Simulation summary

monoclinic SnPb3S4 (space group C2/c) by LDA (remark: doubtful: it includes the strain energy of another functional's geometry) => energy relative to the C2/m ordering with 42% unlike pairs -0.237 meV/atom